DFT results

1. monoclinic HfO2 (P21/c), Zr on Hf's site next to interstitial Cu, charge 0, spin 1/2, about C1 symmetry, nucleus: Hf with 7 O at 2.07 to 2.27 Å and 1 Cu at 2.72 Å, 3.39 Å from the atom with the most spin: r2SCAN on HSE06 geometries (remark: this charge is never the stable one) Voronoi atomic spin population ρ 0.075 electrons